An O atom (bonded to 3 Ga; 2.57 Å from the defect) at interstitial H (charge -1; as H on metal; nearest metals Ga at 1.5 Å, Ga at 2.5 Å, Ga at 2.8 Å, Ga at 3.0 Å and Ga at 3.1 Å) in amorphous Ga-Zn-O with Ga:Zn = 2:1 was studied in DFT-r2SCAN (remark: such values missed their lab check; a learned potential made the glass; usually not the lowest form at this charge), where its C_Q (e²qQ/h) of ¹⁷O equals 5.59 MHz and its η_Q equals 0.59.